DFT results

formula, system, theory, remark, quadrupole coupling C_Q of ¹¹⁵In [MHz]
melt-quenched amorphous InGaZnO4 (quench rate 3 K/ps), "In atom (bonded to 5 O; 2.81 Å from the defect) at interstitial H (charge -1; as H on metal; nearest metals Zn at 1.7 Å, In at 1.8 Å, In at 2.8 Å, Ga at 3.3 Å and Zn at 3.5 Å)", HSE06 on r2SCAN geometries, "such values missed their lab check, which had only other elements; a learned potential made the glass; usually not the lowest form at this charge", -165